DFT results

- Ba2LaNbO6 [Pmm2]: r2SCAN (remark: doubtful: it includes the strain energy of another functional's geometry) formation energy per atom -3.17 eV atom⁻¹
- willemite-II Si₃N₄ [I4̄3d, no. 220], +1% biaxial strain in the (001) plane: r2SCAN+rVV10 strain energy 2.378 meV/atom, mean in-plane stress (negative in compression) 4.009 GPa
- Ba1 O9 Sr2 Ti3 [P3̄m1, no. 164], -0.5% biaxial strain in the (0001) plane: PBEsol strain energy 0.847 meV/atom, mean in-plane stress (negative in compression) -1.946 GPa
- BiCrS2Br2 [Pmm2]: rev-vdW-DF2 distance from bromine to the furthest atom in its first coordination sphere 2.912 Å
- Al6 Ta1 Ti1 [P4/mmm, no. 123], -1% biaxial strain in the (001) plane: PBE unit-cell parameter a 3.811 Å, unit-cell parameter c 8.657 Å, ρ_calc 5.162 g/cm^3, average nearest-neighbor distance 2.694 Å, shortest bond length from Al to its first coordination sphere 2.694 Å, distance from aluminum to the furthest atom in its first coordination sphere 2.892 Å
- Rh1 Ru1 [R3̄m, no. 166], -1.5% biaxial strain in the (11-20) plane: r2SCAN average volume per atom 13.4 A^3/atom
- Al1 Bi3 O6 [R3, no. 146]: PBEsol average volume per atom 14.0 A^3/atom
- Nb2W2SSe7 [P3m1]: GFN1-xTB (tight binding) average volume per atom 18.0 A^3/atom
- As1 Ga1 In1 Sb1 [R3m, no. 160]: rev-vdW-DF2 (remark: without LO-TO splitting) highest Γ-point phonon frequency 209 cm⁻¹
- O1 Sn6 [P3̄1m, no. 162]: GFN1-xTB (tight binding) c44 28.82 GPa
- Cd2 Hg2 S1 Te3 [Pm, no. 6], +2.4% biaxial strain in the (100) plane: Stillinger-Weber (force field) average volume per atom 32.0 A^3/atom
- Fe1 Mn1 Pd1 [P3m1, no. 156]: RPBE electronic DOS in a window of about ±0.2 eV centered on the Fermi energy 1.212 states/eV per atom, mean magnitude of the group velocity on the Fermi surface 3.253 10⁵ m/s